Relaxed structures from a DFT study of CHC adsorbed on Ir(111) precovered with 5.8 N per nm²

They can include metastable forms and reference structures, such as a clean host or a free molecule. Learned potentials proposed many of the starting structures, and made any amorphous part.

A slab (C2HIr96N6), relaxed in rev-vdW-DF2 with the first 64 atoms held:
105
Lattice="10.9144 0 0 -5.4572 9.4522 0 0 0 27.5" pbc="T T F"
Ir 1.364 0.788 6
Ir 4.093 0.788 6
Ir 6.822 0.788 6
Ir 9.55 0.788 6
Ir 0 3.151 6
Ir 2.729 3.151 6
Ir 5.457 3.151 6
Ir 8.186 3.151 6
Ir -1.364 5.514 6
Ir 1.364 5.514 6
Ir 4.093 5.514 6
Ir 6.822 5.514 6
Ir -2.729 7.877 6
Ir 0 7.877 6
Ir 2.729 7.877 6
Ir 5.457 7.877 6
Ir 0 0 8.228
Ir 2.729 0 8.228
Ir 5.457 0 8.228
Ir 8.186 0 8.228
Ir -1.364 2.363 8.228
Ir 1.364 2.363 8.228
Ir 4.093 2.363 8.228
Ir 6.822 2.363 8.228
Ir -2.729 4.726 8.228
Ir 0 4.726 8.228
Ir 2.729 4.726 8.228
Ir 5.457 4.726 8.228
Ir -4.093 7.089 8.228
Ir -1.364 7.089 8.228
Ir 1.364 7.089 8.228
Ir 4.093 7.089 8.228
Ir 0 1.575 10.456
Ir 2.729 1.575 10.456
Ir 5.457 1.575 10.456
Ir 8.186 1.575 10.456
Ir -1.364 3.938 10.456
Ir 1.364 3.938 10.456
Ir 4.093 3.938 10.456
Ir 6.822 3.938 10.456
Ir -2.729 6.301 10.456
Ir 0 6.301 10.456
Ir 2.729 6.301 10.456
Ir 5.457 6.301 10.456
Ir -4.093 8.665 10.456
Ir -1.364 8.665 10.456
Ir 1.364 8.665 10.456
Ir 4.093 8.665 10.456
Ir 1.364 0.788 12.684
Ir 4.093 0.788 12.684
Ir 6.822 0.788 12.684
Ir 9.55 0.788 12.684
Ir 0 3.151 12.684
Ir 2.729 3.151 12.684
Ir 5.457 3.151 12.684
Ir 8.186 3.151 12.684
Ir -1.364 5.514 12.684
Ir 1.364 5.514 12.684
Ir 4.093 5.514 12.684
Ir 6.822 5.514 12.684
Ir -2.729 7.877 12.684
Ir 0 7.877 12.684
Ir 2.729 7.877 12.684
Ir 5.457 7.877 12.684
Ir 2.728 4.728 14.846
Ir 1.359 7.081 14.838
Ir -2.732 9.443 14.838
Ir 5.454 0 14.896
Ir 1.359 2.354 14.91
Ir 4.09 2.367 14.901
Ir 6.837 2.357 14.884
Ir 9.538 2.365 14.892
Ir 0.008 4.736 14.905
Ir 5.471 4.722 14.92
Ir 8.185 4.72 14.868
Ir -1.381 7.08 14.922
Ir 6.817 7.081 14.865
Ir -5.447 9.446 14.911
Ir 2.733 9.444 14.911
Ir 4.083 7.086 14.955
Ir 5.422 1.549 17.135
Ir 2.741 1.586 17.128
Ir -1.307 3.947 17.148
Ir 4.1 3.922 17.132
Ir -0.033 6.293 17.142
Ir 1.304 8.622 17.12
Ir -1.352 8.677 17.137
Ir 0.04 1.636 17.153
Ir 1.342 3.88 17.159
Ir -2.71 6.298 17.226
Ir 2.759 6.295 17.25
Ir 5.437 6.27 17.151
Ir 4.067 8.63 17.161
Ir -4.112 8.656 17.203
Ir 8.142 1.482 17.308
Ir 6.807 3.893 17.252
N 2.801 0.046 18.311
N 2.715 4.603 18.33
N -2.625 4.667 18.35
N 1.256 7.103 18.336
N 6.673 2.287 18.404
N 6.712 7.046 18.359
C 9.897 0.91 18.561
C 8.851 0.151 18.92
H 2.855 9.292 19.811

A slab (C2HIr96N6), relaxed in rev-vdW-DF2 with the first 64 atoms held:
105
Lattice="10.9144 0 0 -5.4572 9.4522 0 0 0 27.5" pbc="T T F"
Ir 1.364 0.788 6
Ir 4.093 0.788 6
Ir 6.822 0.788 6
Ir 9.55 0.788 6
Ir 0 3.151 6
Ir 2.729 3.151 6
Ir 5.457 3.151 6
Ir 8.186 3.151 6
Ir -1.364 5.514 6
Ir 1.364 5.514 6
Ir 4.093 5.514 6
Ir 6.822 5.514 6
Ir -2.729 7.877 6
Ir 0 7.877 6
Ir 2.729 7.877 6
Ir 5.457 7.877 6
Ir 0 0 8.228
Ir 2.729 0 8.228
Ir 5.457 0 8.228
Ir 8.186 0 8.228
Ir -1.364 2.363 8.228
Ir 1.364 2.363 8.228
Ir 4.093 2.363 8.228
Ir 6.822 2.363 8.228
Ir -2.729 4.726 8.228
Ir 0 4.726 8.228
Ir 2.729 4.726 8.228
Ir 5.457 4.726 8.228
Ir -4.093 7.089 8.228
Ir -1.364 7.089 8.228
Ir 1.364 7.089 8.228
Ir 4.093 7.089 8.228
Ir 0 1.575 10.456
Ir 2.729 1.575 10.456
Ir 5.457 1.575 10.456
Ir 8.186 1.575 10.456
Ir -1.364 3.938 10.456
Ir 1.364 3.938 10.456
Ir 4.093 3.938 10.456
Ir 6.822 3.938 10.456
Ir -2.729 6.301 10.456
Ir 0 6.301 10.456
Ir 2.729 6.301 10.456
Ir 5.457 6.301 10.456
Ir -4.093 8.665 10.456
Ir -1.364 8.665 10.456
Ir 1.364 8.665 10.456
Ir 4.093 8.665 10.456
Ir 1.364 0.788 12.684
Ir 4.093 0.788 12.684
Ir 6.822 0.788 12.684
Ir 9.55 0.788 12.684
Ir 0 3.151 12.684
Ir 2.729 3.151 12.684
Ir 5.457 3.151 12.684
Ir 8.186 3.151 12.684
Ir -1.364 5.514 12.684
Ir 1.364 5.514 12.684
Ir 4.093 5.514 12.684
Ir 6.822 5.514 12.684
Ir -2.729 7.877 12.684
Ir 0 7.877 12.684
Ir 2.729 7.877 12.684
Ir 5.457 7.877 12.684
Ir 2.729 4.728 14.849
Ir 1.36 7.081 14.838
Ir 6.819 7.077 14.85
Ir 1.359 2.367 14.896
Ir 4.084 2.37 14.903
Ir 6.832 2.355 14.902
Ir 9.536 2.365 14.902
Ir 0.008 4.733 14.902
Ir 5.474 4.722 14.921
Ir 8.184 4.719 14.869
Ir -1.37 7.074 14.906
Ir -2.737 9.438 14.871
Ir -0.005 9.449 14.894
Ir 2.729 9.449 14.903
Ir 5.454 9.45 14.892
Ir 4.085 7.084 14.958
Ir -1.301 3.951 17.138
Ir 4.105 3.95 17.136
Ir -0.033 6.299 17.136
Ir 1.337 8.609 17.11
Ir -4.117 8.672 17.124
Ir 2.72 1.513 17.188
Ir 5.397 1.548 17.24
Ir 0.083 1.622 17.161
Ir 1.357 3.865 17.154
Ir 6.808 3.895 17.233
Ir -2.693 6.342 17.211
Ir 5.443 6.279 17.154
Ir 4.059 8.642 17.154
Ir -1.381 8.679 17.162
Ir 8.124 1.491 17.288
Ir 2.758 6.294 17.251
N 2.716 4.596 18.33
N -2.625 4.697 18.32
N 1.253 7.104 18.334
N 6.717 7.151 18.314
N 4.002 0.711 18.432
N 6.743 2.34 18.447
C 9.901 0.906 18.552
C 8.847 0.169 18.916
H 2.848 9.314 19.807

A slab (C2HIr96N6), relaxed in rev-vdW-DF2 with the first 64 atoms held:
105
Lattice="10.9144 0 0 -5.4572 9.4522 0 0 0 27.5" pbc="T T F"
Ir 1.364 0.788 6
Ir 4.093 0.788 6
Ir 6.822 0.788 6
Ir 9.55 0.788 6
Ir 0 3.151 6
Ir 2.729 3.151 6
Ir 5.457 3.151 6
Ir 8.186 3.151 6
Ir -1.364 5.514 6
Ir 1.364 5.514 6
Ir 4.093 5.514 6
Ir 6.822 5.514 6
Ir -2.729 7.877 6
Ir 0 7.877 6
Ir 2.729 7.877 6
Ir 5.457 7.877 6
Ir 0 0 8.228
Ir 2.729 0 8.228
Ir 5.457 0 8.228
Ir 8.186 0 8.228
Ir -1.364 2.363 8.228
Ir 1.364 2.363 8.228
Ir 4.093 2.363 8.228
Ir 6.822 2.363 8.228
Ir -2.729 4.726 8.228
Ir 0 4.726 8.228
Ir 2.729 4.726 8.228
Ir 5.457 4.726 8.228
Ir -4.093 7.089 8.228
Ir -1.364 7.089 8.228
Ir 1.364 7.089 8.228
Ir 4.093 7.089 8.228
Ir 0 1.575 10.456
Ir 2.729 1.575 10.456
Ir 5.457 1.575 10.456
Ir 8.186 1.575 10.456
Ir -1.364 3.938 10.456
Ir 1.364 3.938 10.456
Ir 4.093 3.938 10.456
Ir 6.822 3.938 10.456
Ir -2.729 6.301 10.456
Ir 0 6.301 10.456
Ir 2.729 6.301 10.456
Ir 5.457 6.301 10.456
Ir -4.093 8.665 10.456
Ir -1.364 8.665 10.456
Ir 1.364 8.665 10.456
Ir 4.093 8.665 10.456
Ir 1.364 0.788 12.684
Ir 4.093 0.788 12.684
Ir 6.822 0.788 12.684
Ir 9.55 0.788 12.684
Ir 0 3.151 12.684
Ir 2.729 3.151 12.684
Ir 5.457 3.151 12.684
Ir 8.186 3.151 12.684
Ir -1.364 5.514 12.684
Ir 1.364 5.514 12.684
Ir 4.093 5.514 12.684
Ir 6.822 5.514 12.684
Ir -2.729 7.877 12.684
Ir 0 7.877 12.684
Ir 2.729 7.877 12.684
Ir 5.457 7.877 12.684
Ir 5.457 0.002 14.839
Ir 4.101 2.359 14.842
Ir -0.001 4.719 14.836
Ir 8.189 0 14.903
Ir -1.357 2.369 14.917
Ir 1.366 2.353 14.916
Ir 6.823 2.354 14.939
Ir 2.74 4.718 14.906
Ir 5.471 4.734 14.932
Ir 8.183 4.728 14.858
Ir -1.37 7.07 14.928
Ir 1.368 7.081 14.904
Ir 4.101 7.096 14.863
Ir 6.818 7.091 14.863
Ir 5.461 9.444 14.91
Ir -2.708 9.45 14.91
Ir 8.192 1.56 17.145
Ir 1.412 3.93 17.126
Ir 4.114 3.928 17.133
Ir 6.83 3.911 17.137
Ir 0.046 6.288 17.142
Ir 2.722 6.269 17.138
Ir -1.352 8.622 17.138
Ir 1.35 8.62 17.132
Ir -4.033 8.7 17.145
Ir 0.095 1.576 17.224
Ir 2.711 1.564 17.162
Ir -1.348 3.913 17.202
Ir -2.705 6.308 17.231
Ir 5.443 6.284 17.238
Ir 5.519 1.589 17.252
Ir 4.053 8.646 17.262
N 4.02 2.39 18.331
N 0.114 4.753 18.319
N 0.004 9.33 18.328
N 8.125 4.644 18.357
N 3.982 7.031 18.385
N -4.08 7.198 18.352
C 9.415 0.828 18.533
C -0.372 1.236 19.138
H 0.104 1.272 20.116

A slab (C2HIr96N6), relaxed in rev-vdW-DF2 with the first 64 atoms held:
105
Lattice="10.9144 0 0 -5.4572 9.4522 0 0 0 27.5" pbc="T T F"
Ir 1.364 0.788 6
Ir 4.093 0.788 6
Ir 6.822 0.788 6
Ir 9.55 0.788 6
Ir 0 3.151 6
Ir 2.729 3.151 6
Ir 5.457 3.151 6
Ir 8.186 3.151 6
Ir -1.364 5.514 6
Ir 1.364 5.514 6
Ir 4.093 5.514 6
Ir 6.822 5.514 6
Ir -2.729 7.877 6
Ir 0 7.877 6
Ir 2.729 7.877 6
Ir 5.457 7.877 6
Ir 0 0 8.228
Ir 2.729 0 8.228
Ir 5.457 0 8.228
Ir 8.186 0 8.228
Ir -1.364 2.363 8.228
Ir 1.364 2.363 8.228
Ir 4.093 2.363 8.228
Ir 6.822 2.363 8.228
Ir -2.729 4.726 8.228
Ir 0 4.726 8.228
Ir 2.729 4.726 8.228
Ir 5.457 4.726 8.228
Ir -4.093 7.089 8.228
Ir -1.364 7.089 8.228
Ir 1.364 7.089 8.228
Ir 4.093 7.089 8.228
Ir 0 1.575 10.456
Ir 2.729 1.575 10.456
Ir 5.457 1.575 10.456
Ir 8.186 1.575 10.456
Ir -1.364 3.938 10.456
Ir 1.364 3.938 10.456
Ir 4.093 3.938 10.456
Ir 6.822 3.938 10.456
Ir -2.729 6.301 10.456
Ir 0 6.301 10.456
Ir 2.729 6.301 10.456
Ir 5.457 6.301 10.456
Ir -4.093 8.665 10.456
Ir -1.364 8.665 10.456
Ir 1.364 8.665 10.456
Ir 4.093 8.665 10.456
Ir 1.364 0.788 12.684
Ir 4.093 0.788 12.684
Ir 6.822 0.788 12.684
Ir 9.55 0.788 12.684
Ir 0 3.151 12.684
Ir 2.729 3.151 12.684
Ir 5.457 3.151 12.684
Ir 8.186 3.151 12.684
Ir -1.364 5.514 12.684
Ir 1.364 5.514 12.684
Ir 4.093 5.514 12.684
Ir 6.822 5.514 12.684
Ir -2.729 7.877 12.684
Ir 0 7.877 12.684
Ir 2.729 7.877 12.684
Ir 5.457 7.877 12.684
Ir 1.366 7.099 14.846
Ir 0.002 9.448 14.841
Ir 8.185 -0.001 14.945
Ir 1.356 2.349 14.896
Ir 4.096 2.362 14.915
Ir 6.823 2.361 14.898
Ir 9.549 2.361 14.852
Ir 0.015 4.718 14.928
Ir 2.729 4.74 14.898
Ir 5.448 4.725 14.885
Ir 8.18 4.731 14.9
Ir -4.089 7.088 14.863
Ir -1.352 7.091 14.9
Ir 4.112 7.091 14.915
Ir -2.73 9.449 14.922
Ir 5.456 9.448 14.865
Ir 2.717 1.508 17.142
Ir 5.495 1.57 17.136
Ir 8.166 1.62 17.138
Ir 6.811 3.91 17.142
Ir 1.373 3.954 17.142
Ir 2.748 6.358 17.128
Ir -1.364 8.67 17.137
Ir -0.004 1.603 17.205
Ir -1.375 4.016 17.157
Ir -2.65 6.31 17.159
Ir -0.015 6.256 17.169
Ir 5.466 6.296 17.241
Ir 4.107 8.649 17.158
Ir -4.034 8.682 17.21
Ir 1.416 8.691 17.243
Ir 4.074 3.966 17.276
N 5.376 0.051 18.332
N 9.455 2.453 18.318
N 1.356 7.002 18.335
N 5.569 4.665 18.395
N -3.969 7.063 18.356
N 5.374 9.425 18.352
C 2.71 2.773 18.567
C 2.55 4.062 18.901
H 2.55 4.7 19.781

A slab (C2HIr96N6), relaxed in rev-vdW-DF2 with the first 64 atoms held:
105
Lattice="10.9144 0 0 -5.4572 9.4522 0 0 0 27.5" pbc="T T F"
Ir 1.364 0.788 6
Ir 4.093 0.788 6
Ir 6.822 0.788 6
Ir 9.55 0.788 6
Ir 0 3.151 6
Ir 2.729 3.151 6
Ir 5.457 3.151 6
Ir 8.186 3.151 6
Ir -1.364 5.514 6
Ir 1.364 5.514 6
Ir 4.093 5.514 6
Ir 6.822 5.514 6
Ir -2.729 7.877 6
Ir 0 7.877 6
Ir 2.729 7.877 6
Ir 5.457 7.877 6
Ir 0 0 8.228
Ir 2.729 0 8.228
Ir 5.457 0 8.228
Ir 8.186 0 8.228
Ir -1.364 2.363 8.228
Ir 1.364 2.363 8.228
Ir 4.093 2.363 8.228
Ir 6.822 2.363 8.228
Ir -2.729 4.726 8.228
Ir 0 4.726 8.228
Ir 2.729 4.726 8.228
Ir 5.457 4.726 8.228
Ir -4.093 7.089 8.228
Ir -1.364 7.089 8.228
Ir 1.364 7.089 8.228
Ir 4.093 7.089 8.228
Ir 0 1.575 10.456
Ir 2.729 1.575 10.456
Ir 5.457 1.575 10.456
Ir 8.186 1.575 10.456
Ir -1.364 3.938 10.456
Ir 1.364 3.938 10.456
Ir 4.093 3.938 10.456
Ir 6.822 3.938 10.456
Ir -2.729 6.301 10.456
Ir 0 6.301 10.456
Ir 2.729 6.301 10.456
Ir 5.457 6.301 10.456
Ir -4.093 8.665 10.456
Ir -1.364 8.665 10.456
Ir 1.364 8.665 10.456
Ir 4.093 8.665 10.456
Ir 1.364 0.788 12.684
Ir 4.093 0.788 12.684
Ir 6.822 0.788 12.684
Ir 9.55 0.788 12.684
Ir 0 3.151 12.684
Ir 2.729 3.151 12.684
Ir 5.457 3.151 12.684
Ir 8.186 3.151 12.684
Ir -1.364 5.514 12.684
Ir 1.364 5.514 12.684
Ir 4.093 5.514 12.684
Ir 6.822 5.514 12.684
Ir -2.729 7.877 12.684
Ir 0 7.877 12.684
Ir 2.729 7.877 12.684
Ir 5.457 7.877 12.684
Ir 1.364 7.093 14.849
Ir 0 9.446 14.841
Ir 1.355 2.352 14.899
Ir 4.095 2.361 14.908
Ir 6.824 2.359 14.898
Ir 9.549 2.36 14.851
Ir 0.014 4.718 14.925
Ir 2.727 4.734 14.908
Ir 5.452 4.727 14.868
Ir 8.179 4.731 14.899
Ir -4.092 7.086 14.866
Ir -1.355 7.094 14.902
Ir 4.107 7.083 14.921
Ir -2.734 9.447 14.919
Ir 2.728 9.445 14.947
Ir 5.455 9.445 14.866
Ir 2.726 1.56 17.133
Ir 5.493 1.552 17.136
Ir 8.161 1.602 17.133
Ir 6.82 3.897 17.138
Ir 2.75 6.318 17.137
Ir -1.372 8.679 17.143
Ir -0.005 1.574 17.198
Ir 1.314 3.938 17.193
Ir 4.098 3.914 17.234
Ir -1.391 4.009 17.151
Ir -2.661 6.311 17.152
Ir -0.029 6.26 17.162
Ir 5.453 6.271 17.24
Ir 4.104 8.63 17.165
Ir -4.032 8.691 17.216
Ir 1.415 8.678 17.242
N 5.379 0.037 18.34
N 9.452 2.438 18.306
N 1.359 6.976 18.323
N -3.983 7.056 18.343
N 5.541 4.633 18.375
N 5.375 9.408 18.36
C 2.769 3.027 18.523
C 1.748 3.665 19.122
H 1.337 3.904 20.101

A slab (Ir96N6), relaxed in rev-vdW-DF2 with the first 64 atoms held:
102
Lattice="10.9144 0 0 -5.4572 9.4522 0 0 0 27.5" pbc="T T F"
Ir 1.364 0.788 6
Ir 4.093 0.788 6
Ir 6.822 0.788 6
Ir 9.55 0.788 6
Ir 0 3.151 6
Ir 2.729 3.151 6
Ir 5.457 3.151 6
Ir 8.186 3.151 6
Ir -1.364 5.514 6
Ir 1.364 5.514 6
Ir 4.093 5.514 6
Ir 6.822 5.514 6
Ir -2.729 7.877 6
Ir 0 7.877 6
Ir 2.729 7.877 6
Ir 5.457 7.877 6
Ir 0 0 8.228
Ir 2.729 0 8.228
Ir 5.457 0 8.228
Ir 8.186 0 8.228
Ir -1.364 2.363 8.228
Ir 1.364 2.363 8.228
Ir 4.093 2.363 8.228
Ir 6.822 2.363 8.228
Ir -2.729 4.726 8.228
Ir 0 4.726 8.228
Ir 2.729 4.726 8.228
Ir 5.457 4.726 8.228
Ir -4.093 7.089 8.228
Ir -1.364 7.089 8.228
Ir 1.364 7.089 8.228
Ir 4.093 7.089 8.228
Ir 0 1.575 10.456
Ir 2.729 1.575 10.456
Ir 5.457 1.575 10.456
Ir 8.186 1.575 10.456
Ir -1.364 3.938 10.456
Ir 1.364 3.938 10.456
Ir 4.093 3.938 10.456
Ir 6.822 3.938 10.456
Ir -2.729 6.301 10.456
Ir 0 6.301 10.456
Ir 2.729 6.301 10.456
Ir 5.457 6.301 10.456
Ir -4.093 8.665 10.456
Ir -1.364 8.665 10.456
Ir 1.364 8.665 10.456
Ir 4.093 8.665 10.456
Ir 1.364 0.788 12.684
Ir 4.093 0.788 12.684
Ir 6.822 0.788 12.684
Ir 9.55 0.788 12.684
Ir 0 3.151 12.684
Ir 2.729 3.151 12.684
Ir 5.457 3.151 12.684
Ir 8.186 3.151 12.684
Ir -1.364 5.514 12.684
Ir 1.364 5.514 12.684
Ir 4.093 5.514 12.684
Ir 6.822 5.514 12.684
Ir -2.729 7.877 12.684
Ir 0 7.877 12.684
Ir 2.729 7.877 12.684
Ir 5.457 7.877 12.684
Ir 1.361 7.082 14.845
Ir 1.372 2.374 14.888
Ir 4.09 2.372 14.912
Ir 6.819 2.364 14.871
Ir 9.538 2.378 14.891
Ir -2.729 4.726 14.872
Ir 0.011 4.738 14.911
Ir 2.73 4.73 14.851
Ir 5.477 4.721 14.924
Ir -1.368 7.079 14.913
Ir 4.085 7.073 14.939
Ir 6.824 7.078 14.854
Ir -5.456 9.45 14.883
Ir -2.73 9.44 14.874
Ir 0.002 9.449 14.903
Ir 2.723 9.449 14.889
Ir 0.012 1.583 17.081
Ir -1.278 3.931 17.145
Ir 4.116 3.957 17.14
Ir -0.018 6.32 17.137
Ir 5.447 6.296 17.144
Ir -4.141 8.712 17.145
Ir 1.406 8.656 17.142
Ir 4.1 8.703 17.06
Ir 2.711 1.523 17.182
Ir 8.234 1.51 17.156
Ir 1.359 3.854 17.165
Ir 6.818 3.907 17.233
Ir -2.684 6.351 17.216
Ir -1.366 8.685 17.169
Ir 5.423 1.549 17.265
Ir 2.772 6.309 17.252
N 6.919 2.252 18.345
N 2.726 4.6 18.324
N -2.607 4.699 18.31
N 1.28 7.134 18.325
N 6.717 7.168 18.306
N 4.004 0.726 18.42
